Calculations on CsRb2TeF (P4/mmm, #123) with r2SCAN+rVV10 yield an energy separation between the two highest valence bands of 0.00 eV. Calculations on Mn3Co (Immm, #71) with DFT (r2SCAN) yield a modulus of elasticity in shear of 69.0 GPa, a Young modulus of 172 GPa, a Poisson ratio of 0.25, a ρ of 7.18 g/cc, a B of 113 GPa and a universal elastic anisotropy (A_U) of 2.3.